Calculated properties

With HSE, we obtain for a neutral La-on-Al antisite in MgLa2Al (P4/mmm) (32-atom cell, from the pure elements) (remark: doubtful: it includes the strain energy of another functional's geometry) a formation energy of 1.2 eV.

Calculations on a neutral Ru vacancy in Ba2TiRuO6 (P4/mmm) (40-atom cell) with r²SCAN yield a mean outward shift of the defect site's first shell of neighbours of 0.190 Å and a largest shift of a host atom of 0.208 Å.